Calculated properties

r²SCAN predicts that Sr₂HfCo₄Si₄ [I4/mmm, no. 139] has a formation energy of -0.5 eV/atom.